DFT results

SevenNet-0+D3(BJ) (machine-learned potential) gives LuScGe2O7 (C2, no. 5) (on the lattice of LaScGe2O7) (remark: without LO-TO splitting) a highest zone-center phonon frequency of 838 cm⁻¹.